Simulation summary

At the r²SCAN+U level, AgCoMnCl6 [P-31c] shows a V<sub>zz</sub> at the Ag nucleus of -1.80 ×10²¹ V/m², a quadrupole asymmetry parameter for silver of 0.00, a V<sub>zz</sub> at the Co nucleus of 8.37 ×10²¹ V/m², a quadrupole asymmetry parameter for cobalt of 0.00, an absolute value of the nuclear quadrupole coupling constant of cobalt of 85.0 MHz and a highest Co NQR frequency of 18.2 MHz.